Compound & Space group & Case & Method & Remark & Result \\
\hline
La2Zr3RuSn2 & P4/mmm & - & DFT (r2SCAN) & - & density 6.96 g/cm³; energy above competing phases 40 meV/atom; cohesive energy 5.37 eV/atom; states at Fermi level 0.59 per eV per atom \\
Cu3(BO3)2(110) surface & I-4 & - & r²SCAN+U+rVV10 & - & ionization potential 6.24 eV \\
NaSr2Co8Al6Si2 & P4/mmm & - & DFT (r2SCAN) & the magnetic order is undecided & net moment 0.01 μB per atom \\
BC2N & Pmm2 & hydrogen interstitial & r²SCAN+rVV10, against HSE06's band edges & - & defect's donor level, below the conduction-band bottom 1.81 eV; defect's acceptor level, above the valence-band top 2.95 eV; defect's deepest level, from the nearer band edge 1.81 eV; formation energy of interstitial H⁺ at the valence-band top 2.63 eV \\